Computed values

Compound  Space group  Case  Theory  Remark  Result
clean (100)-oriented TiN surface  -  C atom (in C3H7Cl2Si; bonded to 2 H and 2 C) of reacted Si(nPr)Cl3 (split into C3H7Cl2Si (on Ti) and Cl (on Ti)), coverage 0.86 per nm²  PBEsol ΔSCF on r2SCAN+rVV10 geometries  not checked against measurements; other products may be lower; the hole is probably overscreened in this small cell; a charge-transfer final state, so the main line may lie higher  core-level C 1s binding-energy shift (relative to C bonded to 2 H and 2 C in gaseous Si(nPr)Cl3, after adding the adsorbate-free surface's work function) -2.50 eV
beta-Si3N4  P63/m  C on N's site next to P on Si's site, charge 0, on the N site with 3 Si at 1.73 to 1.74 Å, atom: C with 1 P at 1.66 Å and 2 Si at 1.77 to 1.78 Å, part of the defect  HSE06 ΔSCF on r2SCAN geometries  such values missed their lab check  C 1s core-level binding energy shift relative to substitutional C on the Si site in charge state 0 -7.60 eV
bare Rh(111) surface  -  C atom (in C6H18N3Si; bonded to 3 H and N; C-N 1.45 Å) of reacted SiH(NMe2)3 (split into C6H18N3Si (on Rh) and H (on Rh)), coverage 1.01 per nm²  RPBE ΔSCF on r2SCAN+rVV10 geometries  not checked against measurements; other products may be lower; the hole is probably overscreened in this small cell  EB(C 1s) + Φ(adsorbate-free surface) − EB(C 1s, C bonded to 3 H and N in gas-phase SiH(NMe2)3) -0.61 eV
OH-terminated m-HfO₂(001) (7.6 bridging OH nm⁻²)  -  C atom (in C6H17HfN2O; bonded to 3 H and C; one of 2 alike) of the adsorbed product of the step O-Hf(NEtMe)3* + H2O → O-Hf(NEtMe)2(OH)* + HNEtMe (earlier: Hf(NEtMe)4 binds at O-H and loses NEtMe as HNEtMe), coverage 0.95 per nm²  HSE06 ΔSCF on r2SCAN+rVV10 geometries  not checked against measurements; the product may have lower forms  shift in C 1s binding energy from that of C bonded to 3 H and another C in tetrakis(ethylmethylamino)hafnium vapour -0.56 eV
α-cristobalite SiO₂(101) surface with 4.9 single silanol groups per nm²  -  C atom (in C6H14NSi; bonded to 2 H and 2 C; one of 2 alike) of the adsorbed product of the step O-H* + SiMe3(NC4H8) → O-SiMe2(NC4H8)* + CH4, coverage 0.61 per nm²  r2SCAN ΔSCF on r2SCAN+rVV10 geometries  not checked against measurements; the product may have lower forms  core-level C 1s binding-energy shift (relative to C bonded to 2 H and 2 C in gaseous SiMe3(NC4H8)) 0.00 eV; initial-state part of the C 1s shift (relative to C bonded to 2 H and 2 C in gaseous SiMe3(NC4H8)) 0.62 eV; final-state (screening) part of the C 1s shift (relative to C bonded to 2 H and 2 C in gaseous SiMe3(NC4H8)) -0.62 eV
a-InGaZnO₄ with OH coverage of 6.9 nm⁻²  -  C atom (bonded to 3 H and C) of intact adsorbed acetic acid, coverage 0.86 per nm²  HSE06 ΔSCF on r2SCAN+rVV10 geometries  not checked against measurements; one small patch, and a learned potential made the glass; the surface is metastable, as it has a lower form  C 1s binding energy minus that of C bonded to 3 H and C in gaseous AcOH -0.94 eV
clean (110)-oriented RuAl surface  -  C atom (bonded to H and 2 C, and to Ru and Al of the surface; one of 2 alike) of intact adsorbed (benzene)(1,3-cyclohexadiene)ruthenium, coverage 1.00 per nm²  RPBE ΔSCF on r2SCAN+rVV10 geometries  not checked against measurements; partly dissociated, with a bond stretched by over 18%; at best metastable, as a reacted form is lower  core-level C 1s binding-energy shift (relative to C bonded to H, 2 C and Ru in gaseous Ru(C6H6)(chd), 1.41, 1.42 and 2.24 Å from its heavy neighbours, after adding the adsorbate-free surface's work function) -1.21 eV
clean (101̄0)-oriented AlN surface  -  C atom (bonded to H, O and 2 C) of intact adsorbed iPrOH, coverage 1.08 per nm²  HSE06 ΔSCF on r2SCAN+rVV10 geometries  not checked against measurements; at best metastable, as a reacted form is lower  core-level C 1s binding-energy shift (relative to C bonded to H, O and 2 C in gaseous iPrOH) 0.10 eV
Ru(0001) slab with an ordered (2×2) overlayer of O adatoms in threefold hcp positions (¼ monolayer)  -  C atom (in C8H13Pt; bonded to 3 C and Pt) of the adsorbed product of the step Pt(MeCp)Me3 → Pt(MeCp)Me2* + Me*, coverage 0.99 per nm²  RPBE ΔSCF on r2SCAN+rVV10 geometries  not checked against measurements; the product may have lower forms  core-level C 1s binding-energy shift (relative to C bonded to 3 C and Pt in gaseous Pt(MeCp)Me3, after adding the adsorbate-free surface's work function) -0.63 eV
Si(100)-(2×1), with one OH and one H on each dimer, and every OH on the same side of the row  -  C atom (in C5H2F6O2; bonded to 2 C and O) of reacted hexafluoroacetylacetone (enol) (inserted into a surface Si-Si bond), coverage 0.85 per nm²  r2SCAN ΔSCF on r2SCAN+rVV10 geometries  not checked against measurements; other products may be lower; less sure, as electrons probably drifted into a level that the hole pulls down  ΔEB(C 1s) vs. C bonded to O and 2 C in Hhfac(g) (heavy-neighbor distances 1.23, 1.43 and 1.54 Å) -3.17 eV; final-state (screening) part of the C 1s shift (relative to C bonded to O and 2 C in gaseous Hhfac, 1.23, 1.43 and 1.54 Å from its heavy neighbours) -1.80 eV
a-Al₂O₃ with OH coverage of 7.2 nm⁻²  -  C atom (in C2H5Zn; bonded to 2 H, C and Zn) of reacted ZnEt2 (split into C2H5Zn (on O) and C2H5 (on Al)), coverage 0.45 per nm²  r2SCAN ΔSCF on r2SCAN+rVV10 geometries  not checked against measurements; one small patch, and a learned potential made the glass; the surface is metastable, as it has a lower form; other products may be lower  core-level C 1s binding-energy shift (relative to C bonded to 2 H, C and Zn in gaseous ZnEt2) -0.96 eV; initial-state part of the C 1s shift (relative to C bonded to 2 H, C and Zn in gaseous ZnEt2) -0.08 eV; final-state (screening) part of the C 1s shift (relative to C bonded to 2 H, C and Zn in gaseous ZnEt2) -0.88 eV
C  #227  Si on a lattice site, charge 0, atom: C with 3 C at 1.52 Å and 1 Si at 1.72 Å, 1.7 Å from the defect  r2SCAN ΔSCF  such values missed their lab check; r2SCAN's shift here is over 100% off that measured for like bonds  C 1s core-level shift (CLS) referenced to the ideal bulk crystal -1.19 eV; initial-state contribution to the C 1s core-level shift relative to the perfect crystal -1.27 eV; core-hole screening component of the carbon 1s XPS chemical shift vs. the defect-free crystal 0.08 eV
bare Mo(110)  -  C atom (in C5H13O2Si; bonded to 2 H and 2 C) of reacted Si(nPr)(OMe)3 (split into C5H13O2Si (on Mo) and CH3O (on Mo)), coverage 0.65 per nm²  PBEsol ΔSCF on r2SCAN+rVV10 geometries  not checked against measurements; other products may be lower  core-level C 1s binding-energy shift (relative to C bonded to 2 H and 2 C in gaseous Si(nPr)(OMe)3, after adding the adsorbate-free surface's work function) -0.86 eV
4H-SiC  P63mc  Si on C's site next to a vacancy of C, 4H polytype, charge 0, on the C site with 4 Si at 1.89 Å and the C site with 4 Si at 1.88 to 1.90 Å, atom: C with 4 Si at 1.90 to 1.97 Å, 2.9 Å from the defect  HSE06 ΔSCF on r2SCAN geometries  such values missed their lab check  C 1s binding energy shift with respect to the corresponding site in the pristine bulk 0.30 eV; C 1s BE shift referenced to the mean over C sites in the pristine host 0.33 eV
Ir(111)-(2×2) with 0.25 ML of O in fcc sites  -  C atom (bonded to 3 H and C; 2.7 Å above the adsorbate-free surface's top heavy atom) of intact adsorbed Ru(EtCp)2, coverage 0.98 per nm²  PBEsol ΔSCF on r2SCAN+rVV10 geometries  not checked against measurements; partly dissociated, with a bond stretched by over 18%; the hole is probably overscreened in this small cell  core-level C 1s binding-energy shift (relative to C bonded to 3 H and C in gaseous Ru(EtCp)2, after adding the adsorbate-free surface's work function) 0.00 eV
clean (0001) surface of hexagonal La₂O₃  -  C atom (in C2H3O2; bonded to 3 H and C) of reacted acetic acid (split into C2H3O2 (on La) and H (on O)), coverage 0.83 per nm²  PBEsol ΔSCF on r2SCAN+rVV10 geometries  not checked against measurements; other products may be lower; a little less sure, as it converged slowly  C 1s binding energy minus that of C bonded to 3 H and C in gaseous AcOH -1.49 eV